Computed values

With a mean-field microkinetic model on r²SCAN+rVV10//rev-vdW-DF2 (worse than guessing on published processes), we obtain for Ru-on-Ru(0001) thermal ALD with a Ru(Cp)2 pulse followed by CH3CH2I and then H2 (doses: 10 Pa for 2 s then 100 Pa for 10 s then 100 Pa for 10 s, with 5 s purges) (remark: this model missed its lab check; the model has no sink for the precursor's carbon, so any that stays limits growth; self-limited growth, with solid C favoured) a net growth per cycle of ruthenium at a deposition temperature of 400 °C of 0.74 atoms/nm².
With a mean-field microkinetic model on r²SCAN+rVV10//rev-vdW-DF2 (worse than guessing on published processes), we obtain for thermal ALD of RuSi on Ru/Si-terminated CsCl-type RuSi(110) from Ru(chd)(CO)3, then SiCl4, then H2 (doses: 10 Pa for 2 s then 100 Pa for 10 s then 100 Pa for 10 s, with 5 s purges, chd: 1,3-cyclohexadiene) (remark: this model missed its lab check; growth from the precursor alone may be false; the model has no sink for the precursor's carbon, so any that stays limits growth; some by-products' volatility is assumed; no growth of RuSi; that may be false, as this functional puts deposition too far uphill; not yet steady) a net growth per cycle of ruthenium at a deposition temperature of 100 °C of 0.0053 atoms/nm², a net growth per cycle of silicon at a deposition temperature of 100 °C of 0.0078 atoms/nm², a net growth per cycle of ruthenium at a deposition temperature of 200 °C of 0.00 atoms/nm² and a net growth per cycle of silicon at a deposition temperature of 200 °C of 0.00 atoms/nm².